{"compound": "Sn3Ge2", "space_group": "Imm2", "method": "r2SCAN", "E_f [eV/atom]": 0.06}
{"compound": "orthorhombic GeGa₂O₄", "space_group": "Ama2", "method": "r2SCAN", "E_f [eV/atom]": -1.76}
{"compound": "trigonal Ti₃Si₅C₈", "space_group": "P3m1", "method": "PET-MAD-S 1.6 (machine-learned potential)", "E_f [eV/atom]": -0.25}
{"compound": "hexagonal RaPdO₃", "space_group": "P6₃mc", "method": "TM", "E_f [eV/atom]": -1.58}
{"compound": "tetragonal Zn₂PtAg", "space_group": "P4/mmm", "method": "HSE06", "remark": "doubtful: it includes the strain energy of another functional's geometry", "E_f [eV/atom]": -0.37}
{"compound": "monoclinic ordered Cs₀.₅K₀.₅AgO₂", "space_group": "C2", "method": "PBEsol", "E_f [eV/atom]": -0.71}
{"compound": "monoclinic Cd₃In₂GaAs₃S₃", "space_group": "Cm", "method": "MACE-MPA-0 (machine-learned potential)", "E_f [eV/atom]": -0.45}
{"compound": "Ti₂SiC MAX phase", "method": "HSE06", "E_f [eV/atom]": -0.92}